1. gaseous Fe(CO)4(PEt3): ωB97M-V//PBE0-D3(BJ) ground-state spin multiplicity 1
2. gas-phase dissociative electron attachment e⁻ + AlCl(OSiMe3) → AlCl⁻ + OSiMe3: r2SCAN-D4//ωB97X-D3(BJ) (remark: not checked against measurements) thermochemical threshold energy at 0 K 3.49 eV
3. atomic Cl adsorbed on Sc/Si-terminated ScSi(010) (axes c < a < b): r2SCAN+rVV10//rev-vdW-DF2 (remark: the same calculation in rev-vdW-DF2 missed its lab check; the program warned about an electronic state) adsorption energy (negative if bound) -4.96 eV, formation energy (against HCl(g) and H2(g)) -2.69 eV
4. reaction MoCp(CO)2* → Mo(CO)2* + (Cp)* on Mo(321): harmonic transition-state theory on optB88-vdW//rev-vdW-DF2 (remark: the same calculation in rev-vdW-DF2 missed its lab check on barriers; the saddle has no imaginary mode on a rigid slab; the barrier may be too low, as DFT didn't follow the whole path; the saddle is mainly another motion than the bond's breaking) log10 of the forward rate constant in s⁻¹ (200 °C) 10.0, log10 of the forward rate constant in s⁻¹ (300 °C) 10.5, log10 of the forward rate constant in s⁻¹ (400 °C) 10.9, log10 of the backward rate constant in s⁻¹ (300 °C, per site at unit coverages) 5.7
5. gas-phase reaction Cu(iPrCp) → Cu + iPrCp: a collision-limit estimate on PBE0-D3(BJ) (remark: not checked against measurements) log10 of an upper bound on the high-pressure rate constant in s⁻¹ (200 °C) -4.9, log10 of an upper bound on the high-pressure rate constant in s⁻¹ (300 °C) -1.1, log10 of an upper bound on the high-pressure rate constant in s⁻¹ (400 °C) 1.6
6. elementary step CHCCHO* + * → CHCCO* + H* on Cu(111): harmonic transition-state theory on RPBE//rev-vdW-DF2 log10 of the forward rate constant in s⁻¹ (200 °C) 3.6, log10 of the forward rate constant in s⁻¹ (300 °C) 5.3, log10 of the forward rate constant in s⁻¹ (400 °C) 6.6, log10 of the backward rate constant in s⁻¹ (300 °C, per site at unit coverages) 5.9, log10 of the reaction probability per collision from the gas (300 °C) -7.2
7. gas-phase silylation Cu(acac)2 + SiH4 → Cu(SiH3)(acac) + Hacac, Hacac: acetylacetone (enol), acac: acetylacetonate: ωB97M-V//ωB97X-D3(BJ) (remark: not checked against measurements) activation enthalpy at 298 K (from separated reactants, doublet path) 152.0 kJ/mol
8. zinc-blende SiC, B-on-Si substitution, q = -1, defect density 1×10²⁰ cm⁻³, without phonon-carrier scattering: HSE06 (partly with r2SCAN force constants) + T-matrix and Boltzmann transport (remark: the same calculation in r2SCAN missed its lab check on dopants that give free carriers; the defect's scattering is probably a little low) mean phonon-defect scattering rate from the force-constant change alone (2 THz) 0.0035 ns⁻¹, mean phonon-defect scattering rate from the force-constant change alone (3 THz) 0.024 ns⁻¹, mean phonon-defect scattering rate from the force-constant change alone (4 THz) 0.11 ns⁻¹, mean phonon-defect scattering rate from the force-constant change alone (6 THz) 0.99 ns⁻¹, mean phonon-defect scattering rate from the force-constant change alone (8 THz) 5.3 ns⁻¹, mean phonon-defect scattering rate from the force-constant change alone (12 THz) 27 ns⁻¹